Simulation summary

- Li₂BaSi₄ (#46): DFT-PBEsol (remark: doubtful: it includes the strain energy of another functional's geometry) formation energy from the elements -0.25 eV per atom
- Ag₂TiWO₆ (#146), under 6 GPa: DFT-PBEsol atomic volume 12.0 Å³/atom
- Ru₂PtNi₉ (#123): PET-OMat-S (machine-learned potential) G_VRH 87.46 GPa, isotropic Young's modulus in the Voigt–Reuss–Hill (VRH) scheme 229.5 GPa, elastic stiffness constant C11 273.1 GPa, elastic stiffness constant C12 171.5 GPa, elastic stiffness constant C13 167.8 GPa, elastic stiffness constant C33 274.1 GPa
- half-Heusler TiPtSn, biaxially strained by +3% in the (001) plane: DFT-PBEsol lowest zone-center optical phonon frequency (negative if imaginary) 172.1 cm⁻¹
- In₄Sb₃Bi (#115): WC calculated band gap 0.00 eV
- HfZrS4 (P-3m1), +1.5% biaxial strain in the (0001) plane: r²SCAN+rVV10 atomic volume 23.0 Å³/atom
- CaLa₂FeO₆ (#148), +1% [0001] uniaxial strain: PBE+U magnetic moment per atom 0.40 μB per atom
- PtNiSi (F-43m): DFT-r2SCAN density of states within about 0.2 eV of the Fermi energy 0.603 states/eV per atom, ⟨v_F⟩ 6.821 10⁵ m/s
- NbHg₆ (#225), cell parameters taken from CrHg₆: WC density of states within about 0.2 eV of the Fermi energy 0.896 states/eV per atom
- Ge3Si3P8 (Pm): DFT-PBEsol calculated band gap 0.00 eV
- Ta₂VMoP₄ (#6): DFT-PBE a-axis length 5.802 angstrom, lattice constant b 3.312 angstrom, unit-cell edge length c 6.340 angstrom, crystal density 8.625 g cm⁻³, average nearest-neighbor distance ⟨d_NN⟩ 2.450 angstrom, β (conventional cell) 90.02 deg
- BiFe₂AlO₆ (#146), biaxially strained by -2.4% in the (0001) plane: DFT-PBE a-axis length 5.131 angstrom, unit-cell edge length c 14.52 angstrom, crystal density 6.676 g cm⁻³, average nearest-neighbor distance ⟨d_NN⟩ 1.963 angstrom, smallest first-neighbour distance of aluminum 1.938 angstrom, first-shell Al bond distance (max.) 1.940 angstrom